| Formula | Space group | System | Theory | Remark | Surface energy per unit area [J/m2] | experiment |
|---|---|---|---|---|---|---|
| In2 Te1 | Cmcm, #63 | (100) surface plane, film thickness 8.7 Å | LDA | doubtful: it includes the strain energy of another functional's geometry | 0.42 | - |
| AgInTe2 | Pna21 | (010) surface, 4.5 Å film | PBEsol | - | 0.26 | - |
| Cs1 In1 P2 Zn1 | C2/m, #12 | (010) surface plane, film thickness 8.3 Å | LDA | doubtful: it includes the strain energy of another functional's geometry | 0.62 | - |
| ZrAgAl | P63/mmc | (11-20) surface, 6.8 Å film | EAM (force field) | - | 1.12 | - |
| CaMgIn | P4/nmm | (100) surface, 4.4 Å film | HISS | doubtful: it includes the strain energy of another functional's geometry | 0.74 | - |
| B1 Pd2 | Pnnm, #58 | (010) surface plane, film thickness 5.1 Å | SG4 | doubtful: it includes the strain energy of another functional's geometry | 1.96 | - |
| V5Pd7 | C2/m | (100) surface, 4.1 Å film | HSE06 | doubtful: it includes the strain energy of another functional's geometry | 1.17 | - |
| Pd4 Pt1 | I4/m, #87 | (110) surface plane, film thickness 4.3 Å | EAM (force field) | - | 1.92 | - |
| NdO2 | C2/m | (010) surface, 8.0 Å film | PET-OMat-S+D3(BJ) (machine-learned potential) | - | 1.35 | - |
| Co1 Cu2 | Fm-3m, #225 | (111) surface plane, film thickness 6.3 Å | PBEsol | - | 1.04 | - |
| Pd8 Sb1 Zn2 | C2/m, #12 | (110) surface plane, film thickness 7.7 Å | r²SCAN | - | 1.53 | - |
| Nb1 O4 Rh1 | P2/c, #13 | (001) surface plane, film thickness 7.7 Å | PBEsol | - | 1.59 | - |
| Mn2Fe5 | P-1 | (100) surface, 8.7 Å film | PET-OMat-S (machine-learned potential) | - | 2.73 | - |
| In3 Ni1 | P4_2/mnm, #136 | (100) surface plane, film thickness 13.5 Å | vdW-DF-cx | doubtful: it includes the strain energy of another functional's geometry | 0.90 | - |
| Hf1 Pd4 Zn5 | P4/mmm, #123 | (110) surface plane, film thickness 6.5 Å | HISS | doubtful: it includes the strain energy of another functional's geometry | 1.39 | - |
| A-type yttrium sesquioxide | - | (10-11) surface plane, film thickness 16.6 Å | SevenNet-l3i5 (machine-learned potential) | - | 1.50 | Y2O3 (cubic, Ia-3): mean surface energy 1.66 J/m² (surface enthalpy) |